{"formula": "ZnI2", "sg": "I4_1/acd, tetragonal", "xc": "optB88-vdW//rev-vdW-DF2", "remark": "on a k-mesh that can miss the band edges", "calculated bandgap [eV]": 2.57, "measured": "band gap 4.75 eV"}
{"formula": "wurtzite GaN", "sg": "P63mc", "case": "vacancy of Ga, charge 0, spin 3/2, about C3v symmetry, nucleus: N with 3 Ga at 1.92 Å, with the most spin, mean of 4 alike", "xc": "HSE06", "isotropic hyperfine parameter A_iso of ¹⁴N [MHz]": 12.7, "¹⁴N anisotropic hyperfine constant b (A∥ = a + 2b) [MHz]": 10.5, "¹⁴N nuclear quadrupole coupling constant [MHz]": 3.00, "EFG asymmetry parameter η": 0.03, "spin density integrated over the atom's Voronoi cell [electrons]": 0.677, "Ns↑ − Ns↓ in the atom's PAW sphere [electrons]": 0.022}
{"formula": "the reaction SiClI* → SiCl* + I* on Co/Si-terminated CoSi(100)", "xc": "optB88-vdW//rev-vdW-DF2", "remark": "not checked against measurements", "energy change of the surface reaction, each species adsorbed on its own [eV]": 0.03}
{"formula": "a-InGaZnO (In:Ga:Zn = 1:1:2)", "case": "O atom (bonded to 1 In and 3 Zn at 1.93 to 2.13 Å), melt-quench model no. 1, without defects", "xc": "LAK on r²SCAN geometries", "remark": "such values missed their lab check; a learned potential made the glass", "¹⁷O NMR quadrupolar coupling parameter C_Q [MHz]": -2.25}